First-principles data

crystal; space group; case; experiment; functional; remark; result
Cs2PoTeO6; Fm-3m; -; -; r2SCAN; -; incompressibility 128 GPa
Ag2ZnSiO4; Pc; -; -; r2SCAN; -; formation enthalpy -1.60 eV per atom
Ra2InPaO6; P4/mmm; (110) surface; -; r2SCAN; -; specific surface energy 1.14 J/m^2
Al3MoO6; R-3; -; -; HSE06; -; "Heyd–Scuseria–Ernzerhof (HSE06) bulk modulus B 245 GPa; shear modulus (HSE06) 135 GPa; Young's modulus E from the HSE06 hybrid functional 341 GPa"
Cs6Ag3MnTa2Te12; Fddd; -; -; r2SCAN+rVV10; -; average volume per atom 39.5 A^3/atom
La4GaN5; Cmc21; -; -; r2SCAN+rVV10; -; incompressibility 97 GPa
Bi4Ti3O12; I-43d; -; Bi4Ti3O12 (phase not stated): density = 7.85 g/cm³ (298 K, orthorhombic crystals); r2SCAN; -; "density 6.20 g/cm³; energy relative to competing phases 34 meV per atom; atomisation energy per atom 5.27 eV per atom"
Ca2Bi2O7; P3121; (10-12) surface plane; -; r2SCAN; may be polar; specific surface energy 1.08 J/m^2
Cu7Au5; C2/m; -; -; r2SCAN-L; -; average volume per atom 14.4 A^3/atom
MgAuGa; Pnma; (210) surface plane; -; r2SCAN; -; workfunction 4.15 eV
Zr15MoO6N18; R3; neutral vacancy on the N sublattice; -; r2SCAN; -; vacancy-induced change in total magnetic moment 1 μB
Ga2(NH2)F5; C2; (20-1) surface plane; -; r2SCAN; -; E_vac − E_VBM 9.35 eV